| Compound | System | Method | Remark | Result |
|---|---|---|---|---|
| HCHO adsorbate on Al/Cu-terminated η2-CuAl(001) slab (axes b < c < a) | - | rev-vdW-DF2 | - | change in zero-point energy upon adsorption 0.08 eV; total net Bader charge summed over the adsorbate atoms -1.43 e; adsorbate-induced work function change, one adsorbate per 1.23 nm² 0.32 eV; highest harmonic wavenumber of the adsorbate 2920 cm⁻¹ |
| Al(C2H5)2Cp adsorbed on Al-terminated NiAl(100) | - | rev-vdW-DF2 | an adsorbate's ring lies on the surface, and has nearly left its metal | change in zero-point energy upon adsorption -0.09 eV; total net Bader charge summed over the adsorbate atoms -2.85 e; adsorbate-induced work function change, one adsorbate per 1.49 nm² -0.06 eV; highest harmonic wavenumber of the adsorbate 2988 cm⁻¹ |
| SiI₄ on Co/Si-terminated CoSi₂(110) | - | rev-vdW-DF2 | - | change in zero-point energy upon adsorption 0 eV; total net Bader charge summed over the adsorbate atoms -0.03 e; adsorbate-induced work function change, one adsorbate per 1.21 nm² -0.55 eV; highest harmonic wavenumber of the adsorbate 368 cm⁻¹ |
| Rh(MeCp)(chd) adsorbed on Rh(100) | chd: 1,3-cyclohexadiene | rev-vdW-DF2 | an adsorbed state has a lower form, perhaps behind a barrier | change in zero-point energy upon adsorption -0.11 eV; total net Bader charge summed over the adsorbate atoms 0.12 e; adsorbate-induced work function change, one adsorbate per 1.82 nm² -1.43 eV; highest harmonic wavenumber of the adsorbate 3107 cm⁻¹ |